compound; symmetry; method; DOS effective mass md* of the conduction band [m0]; conduction band effective density of states Nc at room temperature [cm⁻³]; E_CB2 − E_CB1 [eV]; hole effective mass mh* [m0]; m*_DOS,h [m0]; valence-band effective DOS at room temperature [cm⁻³]
C₁₂H₂₀N₂O₆; P-1, No. 2; r²SCAN+rVV10; 3.5; 1.6e+20; 0.19; 5.5; 9.6; 7.5e+20
C15H18BrNO4S; P21; r²SCAN+rVV10; 6.6; 4.3e+20; 0.00; 5.8; 5.9; 3.6e+20